Computed values

r2SCAN meta-GGA gives Co2Ir (space group P6_3/mmc) a magnetization M of 1.44 Bohr magnetons per atom.
r2SCAN meta-GGA predicts that Sc4NiIr3 (space group I4/mmm) (remark: the magnetic order is undecided) has a magnetization M of 0.00 Bohr magnetons per atom.
r2SCAN meta-GGA gives HfGa2 (space group I4_1/amd) a magnetization M of 0.00 Bohr magnetons per atom.
r2SCAN meta-GGA gives Ba3ZnAl4 (space group Pmmn) a magnetization M of 0.00 Bohr magnetons per atom.